DFT results

Co5 Mo2 Pt1 [Amm2, no. 38]
functional: MACE-MPA-0 (machine-learned potential)
Hill-averaged shear modulus GH: 125.9 GPa
Young's modulus (Voigt–Reuss–Hill average): 323.0 GPa
VRH Poisson's ratio: 0.283
longitudinal wave velocity of the polycrystalline aggregate: 6.019 km/s
polycrystalline transverse sound velocity: 3.310 km/s
Debye temperature from elastic constants: 475.6 K

C8H12S4 [P-1]
functional: rVV10
Hill-averaged shear modulus GH: 5.57 GPa
Young's modulus (Voigt–Reuss–Hill average): 14.50 GPa
VRH Poisson's ratio: 0.301

Ag1 Au1 Bi2 Sr2 [P-4m2, no. 115]
functional: PET-OMat-S (machine-learned potential)
Hill-averaged shear modulus GH: 18.58 GPa
Young's modulus (Voigt–Reuss–Hill average): 48.63 GPa
C11: 67.72 GPa
C12: 31.23 GPa
C13: 28.21 GPa
C33: 70.38 GPa

LiGeNO [Pmmn]
functional: MACE-MPA-0 (machine-learned potential)
Hill-averaged shear modulus GH: 98.90 GPa
Young's modulus (Voigt–Reuss–Hill average): 235.6 GPa
VRH Poisson's ratio: 0.191
longitudinal wave velocity of the polycrystalline aggregate: 7.232 km/s
polycrystalline transverse sound velocity: 4.469 km/s
Debye temperature from elastic constants: 700.7 K

Cd1 O6 Se1 Sr2 [Fm-3m, no. 225]
functional: SevenNet-0 (machine-learned potential)
Hill-averaged shear modulus GH: 41.26 GPa
Young's modulus (Voigt–Reuss–Hill average): 110.6 GPa
C11: 194.2 GPa
C12: 75.60 GPa
C44: 32.25 GPa
VRH Poisson's ratio: 0.340

ordered Hg₀.₅Mg₀.₅Se₀.₅Te₀.₅ [R3m, no. 160]
functional: PET-OMat-S (machine-learned potential)
Hill-averaged shear modulus GH: 12.31 GPa
Young's modulus (Voigt–Reuss–Hill average): 33.23 GPa
C11: 56.70 GPa
C12: 28.94 GPa
C13: 24.33 GPa
C33: 64.33 GPa

Ga2 Ni1 Ru1 Zr8 [P422, no. 89]
functional: PBEsol
Hill-averaged shear modulus GH: 28.91 GPa
Young's modulus (Voigt–Reuss–Hill average): 80.26 GPa
C11: 179.8 GPa
C12: 106.3 GPa
C13: 89.40 GPa
C33: 153.8 GPa

SnSi3O6 [R3]
functional: r2SCAN+rVV10
Hill-averaged shear modulus GH: 31.15 GPa
Young's modulus (Voigt–Reuss–Hill average): 80.52 GPa
C11: 260.2 GPa
C12: 88.78 GPa
C13: 9.27 GPa

ordered Cd₀.₂Hg₀.₄Zn₀.₄Se [R3m, no. 160]
functional: Stillinger-Weber (force field)
Hill-averaged shear modulus GH: 24.66 GPa
Young's modulus (Voigt–Reuss–Hill average): 64.83 GPa
C11: 100.3 GPa
C12: 44.41 GPa
C13: 36.92 GPa
C33: 88.73 GPa

As4 Be1 Ge2 Mg1 [I-42m, no. 121]
functional: PET-MAD-S 1.6 (machine-learned potential)
Hill-averaged shear modulus GH: 34.60 GPa
Young's modulus (Voigt–Reuss–Hill average): 87.65 GPa
C11: 96.82 GPa
C12: 44.28 GPa
C13: 48.26 GPa
C33: 88.57 GPa

Ca1 N1 P1 Pb2 [P4/mmm, no. 123]
functional: PET-OMat-S (machine-learned potential)
Hill-averaged shear modulus GH: 19.74 GPa
Young's modulus (Voigt–Reuss–Hill average): 53.21 GPa
C11: 83.16 GPa
C12: 47.66 GPa
C13: 37.19 GPa
C33: 117.1 GPa

Sc4SiGeTe2 [P2/m]
functional: MACE-MPA-0 (machine-learned potential)
Hill-averaged shear modulus GH: 45.25 GPa
Young's modulus (Voigt–Reuss–Hill average): 111.0 GPa
VRH Poisson's ratio: 0.227
longitudinal wave velocity of the polycrystalline aggregate: 5.176 km/s
polycrystalline transverse sound velocity: 3.076 km/s
Debye temperature from elastic constants: 355.3 K

Pt1 Ti8 [I4/mmm, no. 139]
functional: SevenNet-0 (machine-learned potential)
remark: doubtful: it relaxed to a cell whose proportions differ from the given one's by over 8%
Hill-averaged shear modulus GH: 16.27 GPa
Young's modulus (Voigt–Reuss–Hill average): 46.77 GPa
C11: 145.7 GPa
C12: 119.2 GPa
C13: 116.4 GPa
C33: 127.0 GPa

Ge1 Lu1 Zn1 [P6₃/mmc, no. 194], constrained to the LaZnGe lattice
functional: SevenNet-l3i5 (machine-learned potential)
Hill-averaged shear modulus GH: 11.78 GPa
Young's modulus (Voigt–Reuss–Hill average): 32.21 GPa
C11: 72.95 GPa
C12: 38.27 GPa
C13: 22.07 GPa
C33: 60.53 GPa

Mg2 N1 Sc1 [R-3m, no. 166]
functional: LDA
Hill-averaged shear modulus GH: 29.71 GPa
Young's modulus (Voigt–Reuss–Hill average): 77.84 GPa
C11: 169.4 GPa
C12: 45.32 GPa
C13: 26.09 GPa
C33: 103.0 GPa

Ga2 Ir2 Sn1 [P-3m1, no. 164]
functional: PET-OMat-S (machine-learned potential)
Hill-averaged shear modulus GH: 36.93 GPa
Young's modulus (Voigt–Reuss–Hill average): 102.1 GPa
C11: 198.3 GPa
C12: 107.5 GPa
C13: 118.5 GPa
C33: 219.4 GPa

BiOF [R-3m]
functional: PBEsol
Hill-averaged shear modulus GH: 36.57 GPa
Young's modulus (Voigt–Reuss–Hill average): 95.46 GPa
C11: 152.9 GPa
C12: 67.74 GPa
C13: 54.05 GPa

ordered Hg₀.₂₅Cd₀.₇₅Se₀.₅Te₀.₅ [R3m, no. 160]
functional: MACE-MPA-0 (machine-learned potential)
Hill-averaged shear modulus GH: 13.16 GPa
Young's modulus (Voigt–Reuss–Hill average): 35.23 GPa
C11: 58.60 GPa
C12: 27.24 GPa
C13: 22.88 GPa
C33: 63.92 GPa

Al2 Co4 Ir1 [R3m, no. 160]
functional: MACE-MPA-0 (machine-learned potential)
Hill-averaged shear modulus GH: 82.37 GPa
Young's modulus (Voigt–Reuss–Hill average): 214.4 GPa
C11: 302.1 GPa
C12: 122.7 GPa
C13: 108.3 GPa
C33: 335.1 GPa

Be1 Mn3 Te4 [P-4m2, no. 115]
functional: SevenNet-0 (machine-learned potential)
remark: not the ground state
Hill-averaged shear modulus GH: 11.02 GPa
Young's modulus (Voigt–Reuss–Hill average): 30.38 GPa
C11: 59.41 GPa
C12: 26.46 GPa
C13: 37.22 GPa
C33: 57.16 GPa

Ba2InTe4 [P21/m]
functional: PET-OMAD-S (machine-learned potential)
Hill-averaged shear modulus GH: 11.90 GPa
Young's modulus (Voigt–Reuss–Hill average): 30.90 GPa
VRH Poisson's ratio: 0.298
longitudinal wave velocity of the polycrystalline aggregate: 2.665 km/s
polycrystalline transverse sound velocity: 1.430 km/s
Debye temperature from elastic constants: 143.1 K

Ge1 La1 Nb1 O6 [P-31c, no. 163]
functional: PBEsol
Hill-averaged shear modulus GH: 54.42 GPa
Young's modulus (Voigt–Reuss–Hill average): 145.4 GPa
C11: 269.0 GPa
C12: 136.9 GPa
C13: 98.79 GPa

Co4 Ge4 Ta1 V3 [Cm, no. 8]
functional: MACE-MPA-0 (machine-learned potential)
Hill-averaged shear modulus GH: 68.20 GPa
Young's modulus (Voigt–Reuss–Hill average): 183.4 GPa
highest zone-center phonon frequency of the computed cell: 311.9 cm^-1
energy relative to the ordered Pm structure: 3.945 meV atom⁻¹
VRH Poisson's ratio: 0.345
longitudinal wave velocity of the polycrystalline aggregate: 5.668 km/s

Co1 Cu2 Sc3 [P4/mmm, no. 123]
functional: PET-OMat-S (machine-learned potential)
Hill-averaged shear modulus GH: 40.08 GPa
Young's modulus (Voigt–Reuss–Hill average): 105.6 GPa
C11: 138.6 GPa
C12: 73.91 GPa
C13: 77.84 GPa
C33: 132.2 GPa